Computed values

Formula, Symmetry, Case, Functional, Remark, Result
monoclinic P21/c HfO2 with 9.38% cation-site Zn doping and 4.69% of O sites vacant for charge compensation, -, "zero stress, one Hf29Zn3O61 special quasirandom structure (SQS)", r2SCAN+rVV10, -, ρ 9.665 g/cc; effective frequency of the polar phonons 337 1/cm
gas-phase ion-pair formation e⁻ + Al(NMe2)3 → Al(NMe2)2⁺ + NMe2⁻ + e⁻, -, -, PBE0-D3(BJ)//ωB97X-D3(BJ), not checked against measurements, thermochemical threshold E_th(0 K) 9.71 eV
an antiparallel bilayer of SnSe2 sliding from AbC AcB to AbC BaC stacking, -, "at +2% biaxial strain, sites lettered from the bottom, anions in capitals", HSE06-D3(BJ) on r2SCAN+rVV10 geometries, not checked against measurements, change in electrostatic potential difference across the slab (vacuum above minus vacuum below) -42.3 mV; switchable out-of-plane polarization P_2D (half the absolute change in dipole per area) 0.187 pC/m
aqueous acid attack by H3O⁺ on cluster-modeled TiO2 (TiF3-OTi(OH)3) with hydrolytic Ti-O bond rupture, -, "hydrolysis reaction, 3 additional explicit waters, etchant concentration 1 mol/L", ωB97M-V/C-PCM//B3LYP-D4, "this method missed its lab check; the change with temperature is unreliable; probably too high, as the hydronium must stay beside the bond; the metal has fewer neighbors than in many solids, so may react far more easily than its film; the metal may hold too few waters; ωB97M-V's barriers on metals are below measured ones; forms with a further bridge, which can be much lower, were left out", decadic logarithm of the Eyring–Polanyi rate per bond in s⁻¹ at 80 °C with etchant at 1 mol dm⁻³ 3.5; decadic logarithm of the Eyring–Polanyi rate per bond in s⁻¹ at 160 °C with etchant at 1 mol dm⁻³ 3.3
"short-circuited Pt/PbTiO3/Pt heterostructure (tetragonal P4mm film, all layers (001)-oriented)", -, "17 cation planes thick, ending in TiO2, fcc Pt strained to fit the film, abrupt single-domain model, with Zr in place of all the outermost cations at its top interface, polarized away from the top interface", TASK on r2SCAN+rVV10 geometries, not checked against measurements, n-type Schottky barrier shift at the top interface with respect to the stoichiometric case -0.36 eV
polar orthorhombic (Pca21) ZrO2 with Sb on 6.25% of the cation sites and compensating vacancies on 1.56% of the O sites, -, "stress-free, one quasi-random Zr30Sb2O63 cell, uniform polarization reversal with oxygen crossing the cation planes, through Pbcm", r2SCAN+rVV10, this method missed its lab check; real films switch at far lower fields, "forward intrinsic coercive field (maximum-slope estimate from the switching path) 13.1 MV/cm; intrinsic coercive field from the maximum slope of the switching path, backward 13.6 MV/cm"
bare Ru(0001) surface, -, "(cyclopentadienyl)tris(dimethylamido)hafnium adsorbed on a full inhibitor layer of 1,2,4-triazole (bound by triazole → C2H3N3*; 3.8 per nm²), 1.57 nm² periodic slab model", optB88-vdW//r2SCAN+rVV10, not checked against measurements, molecular adsorption energy (negative if bound) -1.09 eV
an isolated pair of neutral H and Zn atoms, -, "lowest electronic state found, the interaction energy over the bare nuclei's repulsion", scalar-relativistic r2SCAN, not checked against measurements, φ(r = 0.6 Å) 0.0502; φ(r = 0.7 Å) 0.0345; φ(r = 0.8 Å) 0.0231; φ(r = 0.9 Å) 0.0147; φ(r = 1 Å) 0.00837; φ(r = 1.1 Å) 0.00379
tetragonal Al3Ti (titanium trialuminide), #139, "free-standing 0.46 nm diameter [100] nanowire, D022 structure, 4 atoms per repeat, as Al3Ti, 300 K, current along the wire", r2SCAN meta-GGA, "not checked against measurements; magnetic here, unlike the bulk, perhaps spuriously; functionals differ widely on its moments; another spin state competes; gapped, so only thermal carriers conduct and the value is very unsure", "ballistic conductance G_b 0.0161 G₀; Sharvin conductance per unit area 0.0076 ×10¹⁵ S/m²; ballistic conductance per area normalized to the bulk value 0.0139; relative conductivity σ/σ_bulk (constant-τ approximation, same τ for both) 0.0041"
diamond-cubic germanium, #227, "H in an interstitial position next to Sb at a substitutional site (H_i–Sb_Ge), at the measured lattice, charge 0, C3v symmetry, local vibrational mode: the 2nd highest of 2, a bend or wag of H across its bond to Ge, 2-fold degenerate", r2SCAN meta-GGA, the cell may be too small, mode kinetic energy fraction on the defect H 0.99
"hydroxylated wurtzite ZnO(0001), with 5.6 bridging OH per nm²", -, "C atom (in C2H5S; bonded to 2 H, C and S) of reacted EtSH (split into C2H5S (on Zn) and H (on O)), coverage 0.92 per nm²", r2SCAN on r2SCAN+rVV10 geometries, the slab has an unscreened polarization field; other products may be lower, "Q_Bader of C (ground state) -0.05 e; QTAIM charge of C in the presence of the core hole, including the hole's charge -1.07 e; gain in QTAIM electron population of the adsorbate due to the core hole (exaggerates the charge transfer) 0.20"
pristine RuAl (110) facet, -, "Cl atom (bonded to Ti, and to Ru of the surface; one of 4 alike) of intact adsorbed TiCl4, surface coverage 1.00 nm⁻²", PBEsol ΔSCF on r2SCAN+rVV10 geometries, "not checked against measurements; partly dissociated, with a bond stretched by over 18%; at best metastable, as a reacted form is lower", ΔBE(Cl 2p3/2) vs. Cl bonded to Ti in TiCl4(g) (adsorbate-free surface work function Φ added) -2.65 eV
TiN(100) (clean surface), -, "tricarbonyl(trimethylenemethane)ruthenium adsorbed on a full inhibitor layer of trichloro(propyl)silane (bound by Si(nPr)Cl3 → SiC3H7Cl2* + Cl*; 1.7 per nm²), 1.78 nm² periodic slab model", r2SCAN+rVV10, -, nearest-neighbor distance from the molecule's O to surface Ti 2.33 Å; vertical distance of the precursor's Ru above the undisturbed layer's highest heavy atom -0.2 Å; net molecular charge in the adsorbed state (Bader partitioning) -0.04 e
reaction 1/2 [Al(N(CH3)2)3]2(g) + 1/3 [CuI]3(g) → Cu(s) + Al(N(CH3)2)2I(g) + CH3NCH2(g) + 1/2 H2(g), -, -, r2SCAN+rVV10//rev-vdW-DF2, "this method missed its lab check, putting depositions too far uphill", "ΔE_el for the reaction 1.58 eV; ΔG_rxn (200 °C, each gas at 1 bar) 0.06 eV; ΔG_rxn (300 °C, each gas at 1 bar) -0.22 eV; ΔG_rxn (400 °C, each gas at 1 bar) -0.49 eV"
"α-cristobalite SiO2(101) hydroxylated with 4.9 single silanols per nm², with F in place of 2.5 OH per nm²", -, "reaction OH(surface) + 1/2 F2(g) → F(surface) + 1/2 O2(g) + 1/2 H2(g), in-plane supercell area: 1.63 nm2", HSE06//r2SCAN+rVV10, not checked against measurements, mean reaction energy between zero coverage and this coverage -0.67 eV
diamond cubic silicon, -, "Re in an interstitial position (Re_i), charge 0, spin 1/2, about D2 symmetry, nucleus: Si with 4 Si at 2.35 to 2.36 Å, 5.95 Å from the atom with the most spin, mean of 4 alike", HSE06 hybrid DFT, sensitive to the k-mesh, N↑ − N↓ in the atom's Voronoi cell 0.009 electrons; s-orbital spin population in the atom's PAW sphere 0.002 electrons; spin-up minus spin-down p occupation in the atom's PAW sphere 0.002 electrons
gaseous BiCl2(NCO), -, -, PBE0-D3(BJ), -, μ 4.57 D; HOMO level -8.77 eV; computed ε_LUMO − ε_HOMO 6.53 eV; ZPE correction to the electronic energy 39.6 kJ mol⁻¹; S°(298 K) 393 J/(mol K); strongest IR band position (harmonic) 2312 1/cm
amorphous InGaO_x (In/Ga = 1/2), -, "Ga atom (bonded to 4 O; 2.40 Å from the defect) at an O vacancy (charge +2; the missing O was bonded to 2 In and 2 Ga; nearest metals In at 2.1 Å, Ga at 2.4 Å, Ga at 2.5 Å, In at 2.5 Å and Ga at 3.6 Å)", r2SCAN meta-GGA, such values missed their lab check; a learned potential made the glass, ⁷¹Ga QCC (C_Q) 32.4 MHz; asymmetry parameter η of the electric field gradient tensor 0.68
single Ni atom on free-standing monolayer 1H-WSe2 with a single W vacancy, -, -, rev-vdW-DF2 on r2SCAN+rVV10 geometries, not checked against measurements; the saddle is unconfirmed; assumes that the spin changes freely; leaving the opening costs more, "E_a for penetration of the sheet from above, from the landing site 0.40 eV; E_a for penetration of the sheet from below, from the landing site 0.40 eV"
gas-phase reaction CH3NC(CH3)NCH2 → CH3C(N)NCH2 + CH3, -, -, r2SCAN-D4//PBE0-D3(BJ), not checked against measurements, 298 K enthalpy of reaction 285.7 kJ mol⁻¹
an extra N atom in amorphous Ti42Si8N50, -, "in one cell, at the highest saddle of the easiest endless path, with nearby atoms Ti 1.89, Ti 1.99, Si 2.21 Å away, without zero-point energy", r2SCAN meta-GGA, "not checked against measurements; the glass itself settled at a site, which makes this unsure; exchange with the host's own atoms wasn't searched, and may be easier; for H in metallic glasses such barriers are mostly above the measured ones; a learned potential made the glass", diffusivity activation energy (E_a) 3.58 eV
the transition state of the gas-phase protolysis TiF4 + CH3OH → Ti(CH3O)F3 + HF, -, singlet path, ωB97X-D3(BJ), -, magnitude of ν_imag 592 1/cm; Hirshfeld partial charge summed over the first reactant's atoms -0.12 e
fluorinated (-111) surface of monoclinic HfO2 with 18.3 F atoms per nm², -, "ligand transfer F* + SiHCl(CH3)2 → Cl* + SiHF(CH3)2, which hands Cl to a top Hf atom (originally bonded to 5 F and 3 O), in-plane supercell area: 1.31 nm2", rev-vdW-DF2//r2SCAN+rVV10, "not checked against measurements; includes a rearrangement after desorption; the ligand ends on another atom; the starting site has a lower form; the surface is metastable, as it has a lower form", E_des(product) -0.59 eV
trigonal W2C (ditungsten carbide), #162, diffusion of interstitial Ti, HSE06 on r2SCAN geometries, not checked against measurements; a hybrid on so coarse a k-mesh is unreliable in a metal, migration barrier in all three dimensions 1.36 eV
restructured a-InGaZnO4 with OH groups after adsorption of 0.9 HF molecules per nm², -, in-plane supercell area: 1.16 nm2, HSE06//r2SCAN+rVV10, one patch of a glass that a learned potential made, highest occupied energy level in the top half of the slab with respect to vacuum -7.43 eV; conduction band minimum of the slab's upper half relative to vacuum -4.03 eV
H migration toward the interior of Al3Sc at its Al/Sc-terminated (111) facet, -, "the most weakly bound atom of an adsorbed layer of 10.3 H atoms/nm² (9 per cell), with the others left on the surface, from its most stable site up to 2.15 Å deep to that 2.15 to 4.3 Å deep, no tunneling", r2SCAN+rVV10 + harmonic transition-state theory on rescaled rev-vdW-DF2 geometries and vibrations, not checked against measurements, "log₁₀ k (T = 200 °C, k in s⁻¹) 6.8; log₁₀ k (T = 300 °C, k in s⁻¹) 8.0; log₁₀ k (T = 400 °C, k in s⁻¹) 8.8"
dissociative attachment process e + SiOFBr → Br⁻ + SiOF in the gas phase, -, -, PBE0-D3(BJ)//ωB97X-D3(BJ), not checked against measurements, thermochemical threshold E_th(0 K) 0.37 eV
amorphous InZnO_x (In/Zn = 1/2), -, "O atom (neighbours Zn at 1.91 Å (which has 4 O), Zn at 1.95 Å (3 O), Zn at 1.98 Å (4 O), In at 2.15 Å (6 O); 2.37 Å from the defect) at an O vacancy holding one H (charge -1; as H on metal; the missing O was bonded to 2 In and 2 Zn; nearest metals Zn at 1.9 Å, Zn at 2.0 Å, In at 2.2 Å, In at 2.4 Å and Zn at 3.3 Å)", LAK ΔSCF on r2SCAN geometries, "not checked against measurements; a learned potential made the glass; it may ionize in a larger cell; metals trap two of the electrons, and in HSE06 such forms are almost never as stable as charge +1; without the cell's charged background, about 0.2 eV higher per unit of positive charge", XPS chemical shift ΔE_b of the O 1s level relative to its mean in the defect-free film 0.34 eV
gaseous H2O, -, name: water, binary-encounter-Bethe (BEB) theory on Hartree-Fock orbitals with an ωB97M-V threshold, not checked against measurements, "electron-impact ionization rate constant (Maxwellian EEDF, T_e = 2 eV) 1.6e-17 m³/s; electron-impact ionization rate constant (Maxwellian EEDF, T_e = 3 eV) 2e-16 m³/s; electron-impact ionization rate constant (Maxwellian EEDF, T_e = 5 eV) 1.8e-15 m³/s; electron-impact ionization rate constant (Maxwellian EEDF, T_e = 10 eV) 1.2e-14 m³/s"
zinc blende GaN with In on 33.3% of the cation sites, -, "stress-free, one quasi-random Ga32In16N48 cell", r2SCAN+rVV10, -, average Bader charge of Ga 1.65 e; average Bader charge of In 1.54 e; average Bader charge of N -1.61 e
amorphous InZnO_x (In/Zn = 2/1), -, "H atom (neighbours Zn at 1.63 Å (which has 3 O), In at 2.09 Å (5 O); nearest O at 2.49 and 2.63 Å) at interstitial H (charge -1; as H on metal; nearest metals Zn at 1.6 Å, In at 2.1 Å, In at 3.1 Å, In at 3.6 Å and Zn at 3.6 Å)", r2SCAN meta-GGA, "such values missed their lab check, which had only other elements; a learned potential made the glass; usually not the lowest form at this charge", ²H quadrupole coupling constant C_Q 0.054 MHz; asymmetry parameter η of the electric field gradient tensor 0.40
polar orthorhombic (Pca21) Hf0.5Zr0.5O2 with Dy on 12.5% of the cation sites and compensating vacancies on 3.12% of the O sites, -, "stress-free, one quasi-random Hf14Zr14Dy4O62 cell", r2SCAN+rVV10, -, average Z*_Born(Dy) 3.97 e; average Z*_Born(Hf) 5.17 e; average Z*_Born(Zr) 5.28 e; average Z*_Born(O) -2.61 e